Computed values

Ir-Be compound IrBe5 (F-43m, cubic)
functional: r²SCAN
density: 7.55 g/cm³
energy above competing phases: -76 meV/atom
cohesive energy: 4.79 eV/atom
states at Fermi level: 0.30 per eV per atom

RbBiO3 (Pm-3m)
functional: r²SCAN
density: 7.43 g/cm³
cohesive energy: 3.49 eV/atom
states at Fermi level: 0.45 per eV per atom

Ti-V-Sn compound Ti2VSn (P4_2/mmc, tetragonal)
functional: LDA
density: 6.94 g/cm³
energy above competing phases: 75 meV/atom
states at Fermi level: 1.99 per eV per atom

KBa2VMo2O9 (P-3m1)
functional: SCAN
density: 6.16 g/cm³
states at Fermi level: 0.29 per eV per atom

LuYGaSbO7 (Imma, orthorhombic)
functional: r²SCAN
density: 7.23 g/cm³
energy above competing phases: 10 meV/atom
cohesive energy: 5.87 eV/atom

ordered Hf0.5Ti0.5O2 (P2_1/c, monoclinic)
functional: r²SCAN
density: 7.02 g/cm³
energy above competing phases: 47 meV/atom
cohesive energy: 7.25 eV/atom
experiment: Hf0.5Ti0.5O2 (Pbcn): density = 7.21 g/cm³

Cu3SiS4 (I-42m, tetragonal)
functional: r²SCAN
density: 4.13 g/cm³
energy above competing phases: -18 meV/atom
cohesive energy: 4.06 eV/atom
states at Fermi level: 0.83 per eV per atom

Mn5FeBi3Sb3 (manganese iron bismuth antimonide) (R3, rhombohedral)
functional: r²SCAN
density: 8.14 g/cm³
energy above competing phases: 69 meV/atom
cohesive energy: 3.00 eV/atom
states at Fermi level: 0.36 per eV per atom